Simulation summary

We ran transition-state theory on rev-vdW-DF2//r2SCAN+rVV10 (no better than guessing on published processes) on the initial uptake of bis(cyclopentadienyl)dimethylhafnium after the inhibitor aniline (100 Pa; a layer with a one-molecule gap in each cell wherever it stays) on bare W(110) vs. a-SiO2 (4.1 OH/nm²) (precursor at 10 Pa) (remark: this method missed its lab check on sticking probabilities; first steps on ideal surfaces, not a film's selectivity; one patch of a glass that a learned potential made; the limits are for a further step that takes 1 s or no time; the slab has a lower form; this approach missed its lab check on selectivity; uptake on W(110) is rough) and found that its minimum log10 ratio of the uptake rate on W(110) to that on SiO2 at 150 °C is -7.4, its minimum log10 ratio of the uptake rate on W(110) to that on SiO2 at 250 °C is -9.9, its minimum log10 ratio of the uptake rate on W(110) to that on SiO2 at 350 °C is -11.2, its upper end of the range of log10(rate on W(110) / rate on SiO2) for uptake at 150 °C is 0.0, its upper end of the range of log10(rate on W(110) / rate on SiO2) for uptake at 250 °C is 0.1 and its upper end of the range of log10(rate on W(110) / rate on SiO2) for uptake at 350 °C is 0.4.